Simulation summary

[vdW-DF-cx] TaNbIr10 (#12): average DOS within approximately ±0.4 eV of the Fermi level = 0.684 states/eV per atom